DFT results

optPBE-vdW predicts that a neutral La vacancy (next to 1 Sb, 3 Se and 2 Sn) in La4SnSbSe2 (space group P2/m) (32-atom cell) has a density of states within about 0.4 eV of the Fermi level of 0.425 states/eV per atom. optPBE-vdW gives Li3Ge (space group Immm) a density of states within about 0.4 eV of the Fermi level of 0.342 states/eV per atom. optB88-vdW predicts that Ge_C (next to 3 V and 3 Zr) in Zr₃V₂C₅ (space group #12) (1 in 15) has a density of states within about 0.4 eV of the Fermi level of 0.341 states/eV per atom. DFT (LDA) predicts that Ba2Ag2NiO2Se2 (space group I4/mmm) has a density of states within about 0.4 eV of the Fermi level of 0.652 states/eV per atom, a spin polarisation near the Fermi level of -53.06 % and a largest spin moment on one atom of 0.917 μB. DFT-HSE06 predicts that Fe₃Co₂Pt₃Ni₄ (space group #6) has a density of states within about 0.4 eV of the Fermi level of 0.244 states/eV per atom, a spin polarisation near the Fermi level of -20.61 % and a largest spin moment on one atom of 3.526 μB. DFT-PBEsol predicts that Oᵢ⁰ in Sc₂Ir₂O₇ (space group #227) (44-atom cell) has a density of states within about 0.4 eV of the Fermi level of 0.378 states/eV per atom. optPBE-vdW predicts that V_Fe⁰ in C15 LaFe₂ (24-atom cell) has a density of states within about 0.4 eV of the Fermi level of 1.198 states/eV per atom, a spin polarisation near the Fermi level of -45.56 %, a net spin moment of the cell of 27.39 μB and a largest spin moment on one atom of 2.146 μB. HISS predicts that Zn_Cu in Pt₂CuAl (space group #47) (1 in 8) has a density of states within about 0.4 eV of the Fermi level of 0.170 states/eV per atom.